Simulation summary

- one N$_{2}$ molecule on free-standing monolayer h-BN with a ten-atom, two-ring pore whose 8 edge atoms are each terminated by one H, two-sided asymmetry of the relaxed defect, with one side defined as upper: HSE06-D3(BJ) on r²SCAN+rVV10 geometries (remark: r2SCAN+rVV10 missed its lab check on the few such cases measured; partly strain, at r2SCAN+rVV10's lattice constant) barrier to pass through the sheet from its deepest physisorption well 0.42 eV